DFT results

r2SCAN+rVV10 predicts that BaCaCdSb2 (Cmc21, no. 36) has a calculated smallest direct gap including spin–orbit coupling (SOC) of 0.69 eV.